DFT results

Mn4FeGe (Cmmm, #65); r²SCAN; D_calc 7.22 g/cm3; energy relative to the most stable decomposition products 26 meV per atom; cohesion energy 3.66 eV/atom; DOS at E_F 0.57 per eV per atom
La2SiO5 (C2/c, #15); r²SCAN; D_calc 5.19 g/cm3; cohesion energy 6.92 eV/atom
Pt2WO5 (R-3m, #166); r²SCAN; D_calc 8.74 g/cm3; energy relative to the most stable decomposition products 248 meV per atom; cohesion energy 5.35 eV/atom; DOS at E_F 0.27 per eV per atom
Ni3SnO5 (P3); r2SCAN+U+rVV10; D_calc 6.74 g/cm3; energy relative to the most stable decomposition products 54 meV per atom
La12Cu5AlSi3S28 (P3, #143); rev-vdW-DF2; D_calc 4.63 g/cm3; energy relative to the most stable decomposition products 26 meV per atom
Sr5As2S2 (Pnma, #62); r²SCAN; D_calc 3.92 g/cm3; energy relative to the most stable decomposition products 44 meV per atom; cohesion energy 4.09 eV/atom
GaGe3N5 (Pm, #6), spin polarization neglected; r²SCAN; D_calc 5.47 g/cm3; cohesion energy 4.46 eV/atom
Cs2NaInBi2 (Ibam, #72); r²SCAN; D_calc 5.43 g/cm3; energy relative to the most stable decomposition products -49 meV per atom; cohesion energy 2.14 eV/atom
AlTiN (P63/mmc); r²SCAN; D_calc 4.31 g/cm3; energy relative to the most stable decomposition products 229 meV per atom; cohesion energy 5.54 eV/atom; DOS at E_F 0.52 per eV per atom
TiO2-II; r²SCAN; D_calc 4.33 g/cm3; energy relative to the most stable decomposition products 8 meV per atom; cohesion energy 6.76 eV/atom; vs observed: density 4.33 g/cm³ (columbite TiO2-II); TiO2 (phase not stated): cohesive energy 6.45 eV per atom (heats of formation)
Ta2ON2 (Cmc2_1, #36); r2SCAN+rVV10; D_calc 11.90 g/cm3; energy relative to the most stable decomposition products 32 meV per atom; cohesion energy 7.71 eV/atom
SrCoO2 (Pmn21); r²SCAN; D_calc 5.30 g/cm3; cohesion energy 5.07 eV/atom
YMoSe3 (P-1, #2); r2SCAN+rVV10; D_calc 6.27 g/cm3; energy relative to the most stable decomposition products 153 meV per atom; cohesion energy 4.97 eV/atom
YAu3S3 (P2/c, #13); r2SCAN+rVV10; D_calc 7.74 g/cm3; cohesion energy 4.43 eV/atom
Zn10Fe3P11S36 (P1, #1); r2SCAN+rVV10; D_calc 3.24 g/cm3; energy relative to the most stable decomposition products 28 meV per atom; cohesion energy 3.53 eV/atom
MgSc3GeN5 (Pm, #6); r²SCAN; D_calc 4.34 g/cm3; energy relative to the most stable decomposition products 64 meV per atom; cohesion energy 5.70 eV/atom; DOS at E_F 0.03 per eV per atom
KLaNiN2 (Pnma, #62); r²SCAN; D_calc 4.62 g/cm3; energy relative to the most stable decomposition products 77 meV per atom; cohesion energy 4.43 eV/atom
Ba2GeO3 (P63); r²SCAN; D_calc 5.62 g/cm3; energy relative to the most stable decomposition products 113 meV per atom; cohesion energy 5.16 eV/atom
NbGa3B2 (Pmm2, #25); r²SCAN; D_calc 6.15 g/cm3; energy relative to the most stable decomposition products 55 meV per atom; cohesion energy 4.88 eV/atom; DOS at E_F 0.28 per eV per atom
VRu2B (I-4, #82); r²SCAN; D_calc 9.53 g/cm3; energy relative to the most stable decomposition products 135 meV per atom; cohesion energy 6.19 eV/atom; DOS at E_F 0.71 per eV per atom
Mn4Ir3Ge (Pmmm, #47); r²SCAN; D_calc 12.94 g/cm3; energy relative to the most stable decomposition products 96 meV per atom; cohesion energy 5.10 eV/atom; DOS at E_F 0.40 per eV per atom
In5C3 (P-3m1, #164); r²SCAN; D_calc 5.53 g/cm3; cohesion energy 4.26 eV/atom; DOS at E_F 0.31 per eV per atom
Ag2CuPO4 (P-1, #2); r2SCAN+rVV10; D_calc 6.04 g/cm3; energy relative to the most stable decomposition products 38 meV per atom; cohesion energy 4.48 eV/atom; DOS at E_F 0.08 per eV per atom
ZnCrF4 (P-1, #2); r2SCAN+U; D_calc 3.80 g/cm3; energy relative to the most stable decomposition products 72 meV per atom
Sr2ZnGeS5 (Pbca); r2SCAN+rVV10; D_calc 3.77 g/cm3; energy relative to the most stable decomposition products 10 meV per atom; cohesion energy 4.27 eV/atom
Ba2Sb2Te5 (P2_1, #4); r²SCAN; D_calc 5.59 g/cm3; cohesion energy 3.28 eV/atom
Ru3O4 (P2/m); r²SCAN; D_calc 7.97 g/cm3; energy relative to the most stable decomposition products 70 meV per atom; cohesion energy 5.27 eV/atom; DOS at E_F 0.48 per eV per atom
Bi2Cu2O5 (Iba2, #45); r2SCAN+rVV10; D_calc 8.71 g/cm3; energy relative to the most stable decomposition products 40 meV per atom; cohesion energy 4.15 eV/atom
AlZr3N5 (Pnma, #62); r²SCAN; D_calc 5.35 g/cm3; energy relative to the most stable decomposition products 60 meV per atom; cohesion energy 6.66 eV/atom
BiPtAlSe4 (P2_1/m, #11); r2SCAN+rVV10; D_calc 6.58 g/cm3; energy relative to the most stable decomposition products 176 meV per atom; cohesion energy 3.79 eV/atom; DOS at E_F 0.17 per eV per atom
Ti2VO6 (P42/mnm); r2SCAN+U; D_calc 4.37 g/cm3; energy relative to the most stable decomposition products 21 meV per atom
CoFeSe3 (C2/m, #12); r2SCAN+rVV10; D_calc 6.29 g/cm3; energy relative to the most stable decomposition products 47 meV per atom; cohesion energy 3.93 eV/atom; DOS at E_F 0.26 per eV per atom